{"compound": "a-InGaZnO4 cooled at a rate of 270 × 10¹² K/s", "system": "H atom (neighbours Zn at 1.69 Å (which has 4 O), In at 1.78 Å (4 O); nearest O at 2.60 and 2.62 Å) at an O vacancy holding one H (charge 0; as H on metal; the missing O was bonded to 2 In, 1 Ga and 1 Zn; nearest metals In at 2.1 Å, Zn at 2.2 Å, In at 2.3 Å, Ga at 3.2 Å and Ga at 3.4 Å)", "method": "HSE06 on r2SCAN geometries", "remark": "not checked against measurements; a learned potential made the glass; it may ionize in a larger cell; this form is never the stable one in HSE06", "¹H isotropic hyperfine coupling constant [MHz]": 45.1, "principal value of A(¹H) with the smallest magnitude [MHz]": 43.1, "intermediate-magnitude principal value of the ¹H hyperfine tensor [MHz]": 43.1, "¹H hyperfine interaction along the principal axis of strongest coupling [MHz]": 49.2}